Computed values

hydroxylated β-Ga2O3(010), with 5.8 terminal OH and 5.8 bridging OH per nm², C atom (in C2H6GaO3; bonded to 3 H and Ga) of the adsorbed product of the step O-GaMe2* + O3 → O-GaMe(OOOMe)* (earlier: GaMe3 binds at O-H and loses Me as CH4), coverage 0.73 per nm² by r²SCAN ΔSCF on r²SCAN+rVV10 geometries (remark: not checked against measurements; the product may have lower forms) => C 1s core-level shift (CLS) referenced to C with 3 H and one Ga as bonded neighbors in the free TMGa molecule -0.08 eV, ΔEIS(C 1s) vs. C bonded to 3 H and Ga in gaseous GaMe3 0.90 eV, C 1s core-level shift, final-state (screening) term, referenced to C bound to 3 H and Ga in gaseous Ga(CH3)3 -0.98 eV
amorphous InGaZnO4 with 6.9 OH per nm², C atom (in C6H17N2OZr; bonded to 3 H and N; one of 2 alike) of the adsorbed product of the step O-Zr(NEtMe)3* + H2O → O-Zr(NEtMe)2(OH)* + HNEtMe (earlier: Zr(NEtMe)4 binds at O-H and loses NEtMe as HNEtMe), coverage 0.86 per nm² by r²SCAN ΔSCF on r²SCAN+rVV10 geometries (remark: not checked against measurements; one small patch, and a learned potential made the glass; the surface is metastable, as it has a lower form; the product may have lower forms) => C 1s chemical shift relative to C bonded to 3 H and N in gaseous tetrakis(ethylmethylamido)zirconium, averaged over 4 such atoms -0.30 eV, initial-state part of the C 1s shift (relative to C bonded to 3 H and N in gaseous Zr(NEtMe)4, a mean over 4 such atoms) 0.55 eV, final-state (screening) part of the C 1s shift (relative to C bonded to 3 H and N in gaseous Zr(NEtMe)4, a mean over 4 such atoms) -0.85 eV